Computed values

Q: What does r2SCAN+U+rVV10 give for Cl₆NiRbTl (P312)?
A: The electron effective mass for density of states calculations is 0.87 m_e, the N_C (300 K) is 2e+19 per cm³, the energy offset of the next same-spin conduction band is 0.87 eV, the opposite-spin CB edge relative to the overall CB minimum is 0.04 eV, the m_h is 7.8 m_e and the valence-band density-of-states effective mass is 7.9 m_e.

Q: What does DFT-r2SCAN give for MoPd5 (Cmmm)?
A: The compression modulus is 199 GPa.